With r²SCAN+rVV10, we obtain for the reaction B-O + HF → B-F + H-O of one molecule with one B-O bond in borosilicate glass (BSG) with 4 B atoms per 15 Si atoms (Si30B8O72 cell) (at one 1.38 Å bond picked for a low product, with the attacked B bonded to 3 O, and the leaving O to 2 B at an angle of 130° to the bond, at the transition state) (remark: the glass is a bond-switching model) a q_Bader(attacked B) of 2.44 e, a leaving O Bader charge of -1.56 e, a partial charge (Bader) on the molecule's F of -0.77 e and a transferred-H Bader charge of 0.70 e.
Calculations on the reaction B-O + H2 → B-H + H-O of one molecule with one B-O bond in BPSG oxide with atomic ratios B/Si = 3/14 and P/Si = 2/14 (simulation cell Si28B6P4O75) (at one 1.37 Å bond picked for a low transition state, with the attacked B bonded to 3 O, and the leaving O to 1 B and 1 Si at an angle of 129° to the bond, before the molecule comes) with r²SCAN+rVV10 (remark: the glass is a bond-switching model) yield a q_Bader(attacked B) of 2.43 e and a leaving O Bader charge of -1.61 e.
Calculations on the reaction B-N + H2 → B-H + H-N of one molecule with one B-N bond in Si28B24N54C8H10 model of amorphous SiBCN with 8 at.% hydrogen (at one 1.44 Å bond picked for a low product, with the attacked B bonded to 2 N and 1 C, and the leaving N to 1 H and 2 B at angles of 104° and 114° to the bond, at the transition state) with r²SCAN+rVV10 (remark: the glass is a bond-switching model; a higher saddle may lie on the way) yield a q_Bader(attacked B) of 2.09 e, a leaving N Bader charge of -1.84 e, an AIM charge on the attacking hydrogen atom from the reactant molecule of -0.43 e and a transferred-H Bader charge of 0.31 e.
Calculations on the reaction B-N + H2 → B-H + H-N of one molecule with one B-N bond in sp²-bonded amorphous BN (product of attack at the B of one BN3 unit, on a typical 1.45 Å bond whose leaving N was shared by 3 B at 116° and 130° to it) with r²SCAN+rVV10 (remark: the glass is a bond-switching model; the attacked bond doesn't fully break) yield a q_Bader(attacked B) of 2.16 e, a leaving N Bader charge of -1.98 e, an AIM charge on the attacking hydrogen atom from the reactant molecule of -0.66 e and a transferred-H Bader charge of 0.47 e.